DFT results

- Ag$_{6}$NiRh$_{2}$Au$_{3}$ in Cmmm: MVS density of states N(E) averaged over approximately E$_{F}$ ± 0.4 eV 0.717 states/eV per atom, spin polarisation in the vicinity of the Fermi level -52.78 %, largest local spin magnetic moment μ$_{spin}$ 0.781 μ_B